First-principles data

Sr3ScIn12 (P4/mmm, tetragonal), lead-on-indium substitution (site 3 of 5), 1 in every 24 substituted | r²SCAN | average DOS within approximately ±0.4 eV of the Fermi level: 0.470 states/eV per atom